DFT results

LaMn2PN in Cmcm, (112) surface
functional: r²SCAN
adsorption energy of intact H2 (r²SCAN): -0.11 eV

orthorhombic Sr3Cd2Sn3 (010) in Cmcm, #63
functional: r²SCAN
adsorption energy of intact H2 (r²SCAN): -0.10 eV

Co2NbGa in Fm-3m, (110) surface
functional: r²SCAN
adsorption energy of intact H2 (r²SCAN): -0.43 eV

hexagonal Ti3RhC2 (0001) in P6_3/mmc, #194
functional: r²SCAN
adsorption energy of intact H2 (r²SCAN): -0.17 eV

tetragonal ErZnAsO (102) in P4/nmm, #129
functional: r²SCAN
adsorption energy of intact H2 (r²SCAN): -0.13 eV

hexagonal Mg7Ga (0001) in P-6m2, #187
functional: r²SCAN
adsorption energy of intact H2 (r²SCAN): -0.07 eV

Ti8C4N3 in C2/m, (001) surface
functional: r²SCAN
adsorption energy of intact H2 (r²SCAN): -0.18 eV

tetragonal Sc9Sb5O5 (001) in P4/n, #85
functional: r²SCAN
adsorption energy of intact H2 (r²SCAN): -0.17 eV

ErBiO3 in Ibca, (111) surface
functional: r²SCAN
adsorption energy of intact H2 (r²SCAN): -0.13 eV

alpha-dilanthanum trisulfide (013)
functional: r²SCAN
adsorption energy of intact H2 (r²SCAN): -0.11 eV

Tl2TiO3 in Pnma, (101) surface
functional: r²SCAN
adsorption energy of intact H2 (r²SCAN): -0.09 eV

tetragonal CaNd2Te4 (100) in I-42d, #122
functional: r²SCAN
adsorption energy of intact H2 (r²SCAN): -0.13 eV

stannite CuZn2GaSe4 (102)
functional: r²SCAN
adsorption energy of intact H2 (r²SCAN): -0.05 eV

hexagonal Cr3AlC2 (10-10) in P6_3/mmc, #194
functional: r²SCAN
adsorption energy of intact H2 (r²SCAN): -0.26 eV

monoclinic AgAl3As2Te2 (10-1) in C2, #5
functional: r²SCAN
adsorption energy of intact H2 (r²SCAN): -0.07 eV

ilmenite-type zinc metatitanate (0001) in R-3, #148
functional: r²SCAN
adsorption energy of intact H2 (r²SCAN): -0.10 eV

cubic Mg3Ni2Ga (110) in Fd-3m, #227
functional: r²SCAN
adsorption energy of intact H2 (r²SCAN): -0.47 eV

tetragonal Al2GeS (110) in I-42d, #122
functional: r²SCAN
adsorption energy of intact H2 (r²SCAN): -0.06 eV

D022 TiAl3 in I4/mmm, (112) surface
functional: r²SCAN
adsorption energy of intact H2 (r²SCAN): -0.56 eV

monoclinic Cu2CdSiTe3Se (010) in Cm, #8
functional: r²SCAN
adsorption energy of intact H2 (r²SCAN): -0.07 eV

FeB-type zirconium monogermanide (210)
functional: r²SCAN
adsorption energy of intact H2 (r²SCAN): -0.33 eV

Ca5Ga2N4 in Cmce, (100) surface
functional: r²SCAN
adsorption energy of intact H2 (r²SCAN): -0.08 eV